{"formula": "MnSc2HfS6", "sg": "R3", "xc": "r²SCAN", "abs(m_spin) on Mn (SOC) [μ_B]": 4.30}
{"formula": "NbRuPt", "sg": "Cmcm", "xc": "r²SCAN", "ε″ (interband, 0.5 eV)": 69, "ε″ (interband, 0.75 eV)": 56, "ε″ (interband, 1 eV)": 50, "ε″ (interband, 1.25 eV)": 45, "ε″ (interband, 1.5 eV)": 42, "ε″ (interband, 2 eV)": 35}